Q: What does r2SCAN give for the point defect C$_{O}$ in alpha-Al$_2$O$_3$ (total magnetic moment 0 μB for q = +2 and 1 μB for q = +1) (remark: it has rearranged away from the named sites; one charge is never the lowest (negative U))?
A: The mass-weighted displacement ΔQ between the charge states (+2/+1) is 3.34 amu^½ Å and the largest displacement of an atom between the charge states (+2/+1) is 0.55 Å.

Task: estimate the r2SCAN result for the B$_{Si}$-C$_{N}$ complex in beta-Si$_3$N$_4$ (3-fold Si-coordinated N site, mean distance 1.73 Å, total magnetic moment 1 μB for q = +1 and 0 μB for q = 0).
Answer: mass-weighted displacement ΔQ between the charge states (+1/0) 2.95 amu^½ Å and largest displacement of an atom between the charge states (+1/0) 0.57 Å

Q: What does DD-r2SCAN give for the P$_{N}$-F$_{i}$ complex in wurtzite GaN (P6$_3$mc) (N↑ − N↓ equivalent to 0 μB at q = +3 and 1 μB at q = +2, higher-lying local minimum at q = +2) (remark: it has rearranged away from the named sites; one charge is never the lowest (negative U))?
A: The mass-weighted displacement ΔQ between the charge states (+3/+2) is 4.03 amu^½ Å and the largest displacement of an atom between the charge states (+3/+2) is 0.27 Å.

Task: estimate the DD-r2SCAN result for the Si$_{Hf}$-Vac$_{O}$ complex in baddeleyite-type HfO$_2$ (3-fold Hf-coordinated O site, mean distance 2.08 Å, total magnetic moment 0 μB for q = +2 and 1 μB for q = +1) (remark: one charge is never the lowest (negative U)).
Answer: mass-weighted displacement ΔQ between the charge states (+2/+1) 4.93 amu^½ Å and largest displacement of an atom between the charge states (+2/+1) 0.42 Å

Task: estimate the HSE06 result for Hf on Si's site near the interface of pseudomorphic Si0.75Ge0.25 on Si(001) (depth 2.0 Å in Si (interface 1), site coordinated by 4 Si) (remark: one site in one model; one charge is only metastable; includes a wider rearrangement of the stack; includes rebonding).
Answer: mass-weighted displacement ΔQ between the charge states (+2/0) 22.5 amu^½ Å

Q: What does r2SCAN give for the point defect Sc$_{Si}$ in sinoite (Si$_2$N$_2$O) (total magnetic moment 1 μB for q = 0 and 0 μB for q = -1)?
A: The mass-weighted displacement ΔQ between the charge states (0/-1) is 1.25 amu^½ Å and the largest displacement of an atom between the charge states (0/-1) is 0.10 Å.

Task: estimate the DD-r2SCAN result for the C$_{Si}$-Vac$_{O}$ complex in quartz (SiO$_2$) (P3$_2$21) (N↑ − N↓ equivalent to 0 μB at q = -2 and 1 μB at q = -3, higher-lying local minimum at q = -2) (remark: it has rearranged away from the named sites; an unsure charge correction).
Answer: mass-weighted displacement ΔQ between the charge states (-2/-3) 14.76 amu^½ Å and largest displacement of an atom between the charge states (-2/-3) 1.74 Å

Task: estimate the DD-r2SCAN result for the S$_{O}$-Vac$_{O}$ complex in zincite (ZnO) (N↑ − N↓ equivalent to 0 μB at q = +2 and 1 μB at q = +1, higher-lying local minimum at q = +1) (remark: one charge is never the lowest (negative U)).
Answer: mass-weighted displacement ΔQ between the charge states (+2/+1) 6.65 amu^½ Å and largest displacement of an atom between the charge states (+2/+1) 0.47 Å

Q: What does HSE06 give for Sb on Si's site next to Zn on Si's site in diamond cubic Si (Fd-3m) (net spin 1 μB at charge 0 and 0 μB at charge -1)?
A: The mass-weighted displacement ΔQ between the charge states (0/-1) is 1.34 amu^½ Å and the largest displacement of an atom between the charge states (0/-1) is 0.08 Å.

Task: estimate the DD-r2SCAN result for the point defect Cu$_{Hf}$ in HfSiO$_4$ (I4$_1$/amd) (total magnetic moment 2 μB for q = -1 and 1 μB for q = -2).
Answer: mass-weighted displacement ΔQ between the charge states (-1/-2) 3.02 amu^½ Å and largest displacement of an atom between the charge states (-1/-2) 0.30 Å

Task: estimate the DD-r2SCAN result for the La$_{Zr}$-Vac$_{O}$ complex in HfZrO$_4$ (Pc) (on the O sublattice with 1 Hf and 2 Zr neighbours, average bond length 2.11 Å, total magnetization 1 μB for q = +2 and 0 μB for q = +1).
Answer: mass-weighted displacement ΔQ between the charge states (+2/+1) 3.13 amu^½ Å and largest displacement of an atom between the charge states (+2/+1) 0.22 Å

Task: estimate the HSE06 result for Sb on Ga's site in zinc-blende GaAs (F-43m) (net spin 1 μB at charge +1 and 0 μB at charge 0).
Answer: mass-weighted displacement ΔQ between the charge states (+1/0) 4.23 amu^½ Å and largest displacement of an atom between the charge states (+1/0) 0.21 Å

Q: What does HSE06 give for an O vacancy near the interface of SiO2 on Si(111) (2.2 Å into the amorphous SiO2 from interface 2, at a site bonded to 2 Si) (remark: one site in one model; one charge is only metastable; the carrier is trapped on other atoms nearby; its rebonding leaves an atom further out short of a bond; this method missed its lab check; includes rebonding)?
A: The mass-weighted displacement ΔQ between the charge states (+1/0) is 17.6 amu^½ Å.

Task: estimate the HSE06 result for an As vacancy near the interface of HfO2 on In-terminated InAs(001) (5.0 Å into the InAs from interface 1, the upper cation-terminated (001) face of InAs against HfO2, at a site bonded to 4 In) (remark: one site in one model; one charge is only metastable; the defect moves or rebonds away from this site; not converged with the cell's size; this method missed its lab check; includes rebonding).
Answer: mass-weighted displacement ΔQ between the charge states (-1/-3) 23.5 amu^½ Å

Q: What does HSE06 give for H interstitial near the o-Hf$_{0.5}$Zr$_{0.5}$O$_2$(100)/a-Al$_2$O$_3$ interface (2.1 Å from interface 2 in a-Al$_2$O$_3$, bonded to 1 O for q = +1 and to 1 Al for q = -1) (remark: one site in one model; one charge is only metastable; this method missed its lab check; includes rebonding)?
A: The mass-weighted displacement ΔQ between the charge states (+1/0) is 8.2 amu^½ Å.

Q: What does DD-r2SCAN give for the point defect F$_{O}$ in A-La$_2$O$_3$ (6-fold La-coordinated O site, mean distance 2.73 Å, total magnetic moment 0 μB for q = +1 and 1 μB for q = 0)?
A: The mass-weighted displacement ΔQ between the charge states (+1/0) is 2.67 amu^½ Å and the largest displacement of an atom between the charge states (+1/0) is 0.10 Å.